| Crystal | Symmetry | Theory | Result | observed |
|---|---|---|---|---|
| 1T-CrTe2 | - | LDA | mean density of states in a window of roughly ±0.2 eV centred on EF 0.544 states/eV per atom; Fermi velocity averaged over the Fermi surface 4.741 10⁵ m/s; spin polarization near EF 56.15 %; largest on-site spin moment 2.543 μ_B | - |
| ordered InAs0.75P0.25 | No. 215 | LDA | bulk modulus 62 GPa | - |
| 4H diamond (C) | - | MEAM (force field) | polycrystalline shear modulus in the Voigt-Reuss-Hill approximation 298.8 GPa; VRH Young's modulus 732.1 GPa; elastic stiffness constant C11 895.1 GPa; elastic stiffness constant C12 352.6 GPa; elastic stiffness constant C13 44.27 GPa; elastic stiffness constant C33 1327 GPa | C (diamond, Fd-3m): shear modulus = 511.1 GPa (single crystal, unrelaxed, resolved on {111}<110> slip system, from measured elastic constants), Young's modulus = 1000 GPa (type IIa) |
| BaSrSn | No. 44 | GGA-PBE | volume per atom 43 A^3/atom | - |